* Ba2AgBi (Fm-3m): r2SCAN+rVV10 crystal density 6.74 g cm⁻³, energy above the convex hull of competing phases 48 meV per atom, E_coh 3.32 eV atom⁻¹